compound	space group	method	density of states within about 0.2 eV of the Fermi energy [states/eV per atom]
tetragonal ZrMoZn$_{6}$	P4/mmm, tetragonal	BEEF-vdW	0.730